According to r2SCAN + Boltzmann transport with a constant mean free path, Td-tantalum iridium telluride (r2SCAN structure, axes a < b < c) (remark: not checked against measurements; without dispersion, so weakly bound layers or chains may lie too far apart; its Fermi surface is small, so slight doping could change this greatly) has a transverse orbital magnetoresistance Δρ/ρ (averaged over three axes, with field times mean free path at 100 T nm) of 6.9 %, a transverse orbital magnetoresistance Δρ/ρ (averaged over three axes, with field times mean free path at 1000 T nm) of 170 %, a longitudinal orbital magnetoresistance Δρ/ρ (averaged over three axes, with field times mean free path at 100 T nm) of 3.7 % and a longitudinal orbital magnetoresistance Δρ/ρ (averaged over three axes, with field times mean free path at 1000 T nm) of 22 %.
According to RPBE-D3//r2SCAN+rVV10, GaEt3 adsorbed on a free sheet of graphene (coverage 0.77 per nm², intact) (remark: not checked against measurements) has an adsorption energy (negative if bound) of -0.70 eV.
At the r2SCAN+rVV10 level, HfCl4 adsorbed on (0001)-oriented wurtzite ZnO with a hydroxyl-terminated surface carrying 5.6 bridged OH groups/nm² (1.08 nm² cell) (remark: includes a rearrangement of the surface; the polar slab has an unscreened field) shows a shortest distance from the molecule's Hf to the surface's O of 1.84 Å, a shortest distance from the molecule's Cl to the surface's Zn of 2.41 Å, an elongation of the molecule's most stretched Hf-Cl bond on adsorption of 11 % and a net Bader charge of the adsorbed molecule of -0.25 e.
At the rev-vdW-DF2 level, the reaction CH3CH2OH* → CH2CH2OH* + H* on Mo(110) precovered with 5.3 Br per nm² (1.12 nm² cell) shows a C-H distance in the transition state (breaking bond) of 1.54 Å, a magnitude of the transition state's imaginary frequency (rigid slab) of 965 cm-1, a net Bader charge on the adsorbate in the transition state of -0.39 e and a zero-point correction to the forward barrier of -0.15 eV.
At the r2SCAN+rVV10 level, H2 adsorbed on a full inhibitor layer of bis(dimethylamino)dimethylsilane (bound by SiMe2(NMe2)2 + H* → SiC4H12N* + C2H7N; 1.4 per nm²) on Cu2O(100) with 5.6 bridging OH per nm² (a model of copper's native oxide) (1.43 nm² cell) shows a shortest distance from the molecule's H to the surface's O of 2.53 Å and a net Bader charge of the adsorbed molecule of -0.01 e.
At the HISS level, the C_Si–H complex near the interface between SiO2 and the polar faces of 4H-SiC (0.8 Å into the 4H-SiC from interface 1, the Si face, (0001), of 4H-SiC against SiO2) (remark: one site in one model; the passivant doesn't stay bonded at the defect; includes a wider rearrangement of the stack; its depth differs with its charge; the same calculation in HSE06 missed its lab check) shows a transition level above valence band of 4H-SiC (+3/+1) of 0.24 eV.
At the PBE0-D3(BJ)//ωB97X-D3(BJ) level, the gas-phase dissociation GeMe(SiH3) → Ge(SiH3) + CH3 (remark: not checked against measurements) shows a bond dissociation energy at 0 K of 2.60 eV.
At the DD-RSH-CAM level, a Se substitutional (Se_{Ge}) in Ge (germanium) (remark: a further charge may be stable; a charge may not be stable; this method missed its lab check) shows a highest stable charge of 2 e.
According to ωB97M-V//ωB97X-D3(BJ), the gas-phase dissociation GeMe3(OAc)⁺ → GeMe3 + OAc⁺ (rearranged) (remark: not checked against measurements) has a dissociation energy at 0 K of 3.32 eV.
At the PBEsol level, the band of the bend of OH bonded to two Hf (the higher in wavenumber of 2 such; one mode per cell) at the reacting site after the step O-H* + SiMe2(NMe2)2 → O-SiMe2(NMe2)* + HNMe2 on hydroxylated monoclinic HfO2(-111) slab carrying 2.3 bridging and 2.3 terminal OH groups per square nanometer (1.3 nm² cell) (remark: not checked against measurements; the product may have lower forms; rough, from few k-points) shows an infrared intensity (per cell, summed over both in-plane directions) of 150 km/mol.
According to r2SCAN, wurtzite Al0.83Sc0.17N with Y on 12.5% of the cation sites (stress-free, one quasi-random Al34Sc8Y6N48 cell, uniform polarization reversal through the layered hexagonal structure) has a spontaneous polarization (half the charge switched along c) of 110.9 μC/cm².
According to PBE0-D3(BJ) on r2SCAN+rVV10 geometries, the reaction Si-H + HBr → Si-Br + H2 of one molecule with one Si-H bond in amorphous silicon nitride with 20 at.% incorporated H (SiN:H, simulated as Si44N62H26) (at one 1.47 Å bond picked as typical, with the attacked Si bonded to 1 H and 3 N, and the leaving H to 1 Si) (remark: the same calculation in r2SCAN+rVV10 missed its lab check on reaction energies; the glass is a bond-switching model) has a reaction energy (from the free gas and the empty glass, with the by-product removed to the gas, negative if favourable) of 0.19 eV.
At the RPBE level, Cl at the N position (Cl_{N}) in theta-tantalum nitride (remark: not checked against measurements) shows a relaxation volume of 9.1 Å³, a slope of the formation energy with tensile biaxial strain in the (001) plane of -280 meV/% and a slope of the formation energy with tensile strain under uniaxial stress along [100] of -99 meV/%.
According to r2SCAN on r2SCAN+rVV10 geometries, the reaction Si-O + H2 → Si-H + H-O of one molecule with one Si-O bond in amorphous HfSiO4 (at one 1.62 Å bond picked for a low transition state, with the attacked Si bonded to 4 O, and the leaving O to 1 Si and 2 Hf at angles of 98° and 155° to the bond) (remark: not checked against measurements; a learned potential made the glass; the search is unsure in glasses with a metal) has an energy of the molecule beside the bond before it reacts (relative to the free gas and the empty glass) of 0.30 eV.
At the optB88-vdW//rev-vdW-DF2 level, RuF adsorbed on Ru(0001) precovered with 5.9 N per nm² (1.02 nm² cell) (remark: the same calculation in rev-vdW-DF2 missed its lab check on clean surfaces) shows a formation energy (against Ru(s), HF(g) and H2(g)) of 0.70 eV and a change in adsorption energy from the clean surface (positive if weaker) of 0.58 eV.
At the DD-PBE0 + transition-state theory with r2SCAN prefactors level, O-site vacancy in the amorphous phase of Ga2O3 (180-atom sample no. 6) (remark: a learned potential made the glass; not checked against measurements; corrected for the glass's own relaxation) shows a log10 of the defect's diffusivity in cm²/s (at 100 °C, Fermi level at the conduction band minimum, with trapping at charge 0) of -43.3, a log10 of the defect's diffusivity in cm²/s (at 200 °C, Fermi level at the conduction band minimum, with trapping at charge 0) of -34.3, a log10 of the defect's diffusivity in cm²/s (at 300 °C, Fermi level at the conduction band minimum, with trapping at charge 0) of -28.4 and a log10 of the defect's diffusivity in cm²/s (at 400 °C, Fermi level at the conduction band minimum, with trapping at charge 0) of -24.3.
At the transition-state theory on rev-vdW-DF2//r2SCAN+rVV10 level, bis(ethylcyclopentadienyl)ruthenium adsorbed on a full inhibitor layer of pyridine (bound by pyridine → C5H4N* + ½ H2; 4.7 per nm²), less one molecule per cell, on bare W(110) surface (1.48 nm² cell, gas at 10 Pa) (remark: not checked against measurements; with estimated vibrations) shows a log10 of the equilibrium fractional coverage by the intact molecule, ignoring reactions (250 °C) of -4.7.
At the r2SCAN level, Si vacancy in NiSi [Pnma] shows a relaxation volume (96-site supercell) of -4.8 Å³.
According to transition-state theory with Eckart tunneling on PW6B95-D3(BJ)//ωB97X-D3(BJ), the gas-phase ligand exchange SiH2Cl2 + Al(N(CH3)2)3 → SiHCl2N(CH3)2 + AlH(N(CH3)2)2 (remark: not checked against measurements; a lower saddle may exist; overstated, as the saddle lies below the reactants) has a log10 of the rate constant in cm³ molecule⁻¹ s⁻¹ (100 °C, high-pressure limit) of -14.9, a log10 of the rate constant in cm³ molecule⁻¹ s⁻¹ (200 °C, high-pressure limit) of -15.1, a log10 of the rate constant in cm³ molecule⁻¹ s⁻¹ (300 °C, high-pressure limit) of -15.3 and a log10 of the rate constant in cm³ molecule⁻¹ s⁻¹ (400 °C, high-pressure limit) of -15.3.
At the r2SCAN+rVV10 level, acetic acid adsorbed on a free monolayer of WS2 (coverage 0.72 per nm², intact) shows a net Bader charge on the adsorbate of -0.01 e and a vacuum level shift on adsorption of -0.11 eV.
At the r2SCAN+rVV10 level, wurtzite AlN with 4.17% Si on the cation sublattice and 4.17% C on the anion sublattice (stress-free, one quasi-random Al46Si2C2N46 cell) (remark: this method missed its lab check) shows an electromechanical coupling kt² of 6.7 %.
According to ωB97M-V/SMD//B3LYP-D4 with 12 explicit outer waters and a learned potential's vibrations, the aqueous conversion of [Co(OH)3(H2O)3] (octahedral, singlet) to [Co(OH)3(H2O)2] (trigonal bipyramidal, quintet) (balanced by liquid water) (remark: not checked against measurements; unsure by about 10 kJ/mol) has a standard Gibbs energy change at 25 °C of 26.0 kJ/mol.
According to r2SCAN+rVV10, the short-circuited WN/wz-Al0.67Sc0.33N/WN heterostructure (W-terminated electrodes, all layers (0001)-oriented) (8 cation planes thick, ordered alloy with zigzag chains of the rarer cation, NiAs-type WN strained to fit the film, abrupt single-domain model, planes counted from the interface that the polarization points away from) (remark: not checked against measurements) has a density of states at the Fermi level in cation plane 1 of 0.043 per eV per cation, a density of states at the Fermi level in cation plane 2 of 0.0048 per eV per cation, a density of states at the Fermi level in cation plane 3 of 0.00065 per eV per cation, a density of states at the Fermi level in cation plane 4 of 0.00011 per eV per cation, a density of states at the Fermi level in cation plane 5 of 0.00035 per eV per cation and a density of states at the Fermi level in cation plane 6 of 0.0023 per eV per cation.
According to HSE06 on r2SCAN geometries, an O atom (bonded to 1 In, 2 Ga and 1 Zn; 3.86 Å from the defect) at interstitial H (charge -1; as H on metal; nearest metals Zn at 1.7 Å, In at 1.9 Å, Ga at 2.9 Å, In at 3.1 Å and Ga at 3.5 Å) in non-crystalline InGaZnO4 formed by cooling at 270 kelvin per picosecond (remark: such values missed their lab check; a learned potential made the glass; usually not the lowest form at this charge; includes a lasting rearrangement of the glass) has a quadrupole coupling C_Q of ¹⁷O of 2.90 MHz.